First-principles data

hydroxylated monoclinic HfO2(-111) with terminal and bridging OH densities of 2.3 and 2.3 nm⁻² respectively, band of the O-H stretch of OH bonded to Hf (3 modes per cell) at the reacting site before the step O-H* + HfI4 → O-HfI3* + HI, A_cell = 1.3 nm²
functional: rev-vdW-DF2
remark: such values missed their lab check in r2SCAN+rVV10
intensity-weighted mean harmonic frequency: 3684 1/cm

Si–N bond-breaking reaction between H2PO4⁻ and a cluster mimicking silicon nitride (Si(NHSiH3)2F-NHSiH3) under aqueous conditions, associative attack at 1 molar etchant, with 3 more water molecules included explicitly
functional: ωB97M-V/SMD//B3LYP-D4
remark: this method missed its lab check; ωB97M-V's Si-N barriers are far below those from measured etch rates
gas-phase electronic contribution to the activation free energy at 25 °C: -157.3 kJ/mol
implicit solvation contribution to the free energy barrier at 25 °C: 123.5 kJ/mol
ZPE correction to the activation free energy at 25 °C: 11.0 kJ/mol
thermal enthalpy term in the activation free energy at 25 °C: -2.3 kJ/mol
−TΔS contribution to ΔG‡ at 25 °C: 61.7 kJ/mol

CuAu-ordered Ga0.5Al0.5As, Ir(Al), alloy with an ordered atomic arrangement
functional: DD-RSH-CAM
highest stable charge q: 2 e

free pair of neutral neon and tantalum atoms, lowest-energy electronic solution found, vs. two non-interacting atoms
functional: scalar-relativistic MP2
remark: not checked against measurements
E_int at R = 0.6 Å: 574.1 eV
E_int at R = 0.7 Å: 323.1 eV

aqueous-phase reaction of HF with SiH2(OSiH3)–OSiH3 (hydrogen silsesquioxane cluster model) that breaks the Si–O bond, associative attack at 1 molar etchant, with 3 more water molecules included explicitly
functional: r²SCAN-D4/SMD//B3LYP-D4
remark: this method missed its lab check
Gibbs free energy barrier at 25 °C (largest rise from the reactants or any preceding minimum): 42.1 kJ/mol
common logarithm of the transition-state theory (TST) rate per bond per second in 1 molar etchant at 25 °C: 5.4

Al2O3 on (0001)-oriented Al0.25Ga0.75N, N atom (bonded to 3 Ga at 1.97 to 2.02 Å and 1 Al at 2.04 Å; 2.6 Å from the defect's centre; 0.7 Å into the Al0.25Ga0.75N from the interface at the N face (000-1) of Al0.25Ga0.75N) at an O vacancy (charge +2; 1.1 Å into the amorphous Al2O3 from the interface at the N face (000-1) of Al0.25Ga0.75N) in a stack
functional: PBEsol ΔSCF on HSE06 geometries
remark: atoms' shifts narrowly missed their lab check; one small model of the interface; the glass has partly ordered; includes a wider rearrangement of the stack
N 1s core-level shift due to final-state screening, measured from the interior average of the Al0.25Ga0.75N with the defect absent: -0.18 eV

Co⁻ + OAc channel in DEA to Co(OAc) in the gas phase
functional: B2GP-PLYP-D3(BJ)//ωB97X-D3(BJ)
remark: not checked against measurements; spin-contaminated; an electronic state is unsure
thermochemical reaction threshold ΔE(0 K): 2.43 eV

reaction HfCl3Br(g) → HfCl2Br(g) + Cl(g)
functional: ωB97M-V//ωB97X-D3(BJ)
remark: not checked against measurements
D_0: 5.22 eV